Mn2Ac2O3Se2 (I4/mmm) by DFT (r2SCAN) → basal-plane hole effective mass 1.7 mₑ
IrLaBa2O6 (C2/m) by hybrid DFT (HSE06) → theoretical band gap 0.96 eV
Ru4CeB4 (I41/acd) by DFT (r2SCAN) → small-sphere absorption in water over the 400–700 nm range 10 μm²/μm³, small-sphere absorption in water over the 700–1350 nm range 2.6 μm²/μm³
PaLiRbTe4 (P21/m) by r2SCAN+rVV10 → plasma energy ħω_p 2.07 eV, vF,rms 5.89 ×10⁵ m/s, ρ·λ 70.1 ×10⁻¹⁶ Ω m², ωp,min 0.02 eV, largest principal value of ωp 3.58 eV, resistivity × MFP along the best axis 23.4 ×10⁻¹⁶ Ω m²
SrCu2ZnGa (Imm2) by DFT (r2SCAN) → real permittivity ε′ at 633 nm -18, Im(ε) at 633 nm 18
Ba4SbAsI2 (P2/m) by hybrid DFT (HSE06) → theoretical band gap 1.49 eV
Sr3Cu2Ge4 (C2/m) by DFT (r2SCAN) → average interband ε₂ between 800 and 2500 nm 15
Ag2GeTeO6 (R3) by hybrid DFT (HSE06) → theoretical Eg (direct) 2.02 eV, theoretical band gap including spin-orbit coupling 1.97 eV, theoretical lowest direct energy gap with spin–orbit effects 1.98 eV